DFT results

According to PBE, ordered Hf$_{0.25}$Ti$_{0.75}$O$_{2}$ [Immm] has a ΔH$_{f}$ of -3.1 eV/atom. At the PBEsol level, HfSnGe2O8 [P2/m] shows a ΔH$_{f}$ of -2.2 eV/atom. In the lab, AuAl (phase not stated) shows a formation enthalpy of -77.4 kJ/mol (assumed ordered). According to LDA, AuAl [Pnma] (remark: doubtful: it includes the strain energy of another functional's geometry) has a ΔH$_{f}$ of -0.5 eV/atom. At the PBE level, Hf3TiS8 [P-3m1] (remark: doubtful: it includes the strain energy of another functional's geometry) shows a ΔH$_{f}$ of -1.5 eV/atom. At the r2SCAN level, Ni$_{3}$In$_{2}$Sb$_{2}$ [C2/m] (remark: doubtful: it includes the strain energy of another functional's geometry) shows a ΔH$_{f}$ of -0.2 eV/atom. At the revPBE level, GeHfO$_{4}$ [P6$_{3}$mc] shows a ΔH$_{f}$ of -2.3 eV/atom. At the SCAN level, Si5C3Ge2 [Cm] (remark: doubtful: it includes the strain energy of another functional's geometry) shows a ΔH$_{f}$ of 0.2 eV/atom. At the PET-OMat-S (machine-learned potential) level, Ru2Ni2Cu [C2/m] shows a ΔH$_{f}$ of 0.1 eV/atom. At the LDA level, ordered W$_{0.5}$Mo$_{0.5}$Te$_{2}$ [Pmn2$_{1}$] (remark: doubtful: it includes the strain energy of another functional's geometry) shows a ΔH$_{f}$ of -0.2 eV/atom. At the PBEsol level, ordered ZnS$_{0.6}$Te$_{0.1}$Se$_{0.3}$ [P1] shows a ΔH$_{f}$ of -0.7 eV/atom. At the PBE+D3(BJ) level, WMo$_{2}$SnTe$_{8}$ [Pm] shows a ΔH$_{f}$ of -0.1 eV/atom. According to PBE, Ga$_{6}$AsSb$_{5}$ [Cm] has a ΔH$_{f}$ of -0.2 eV/atom. According to LDA, GeSc$_{2}$S$_{4}$ [I$\bar{4}$m2] (remark: doubtful: it includes the strain energy of another functional's geometry) has a ΔH$_{f}$ of -1.5 eV/atom. At the PBE level, ordered SrAl$_{0.5}$In$_{1.5}$S$_{4}$ [Pm] shows a ΔH$_{f}$ of -1.1 eV/atom. At the PET-MAD-S 1.6+D3(BJ) (machine-learned potential) level, ordered Cs$_{3.5}$Rb$_{0.5}$PbCl$_{6}$ [R32] shows a ΔH$_{f}$ of -2.1 eV/atom. At the PBEsol level, FeCo$_{2}$O$_{4}$ [Fd$\bar{3}$m] shows a ΔH$_{f}$ of -1.1 eV/atom.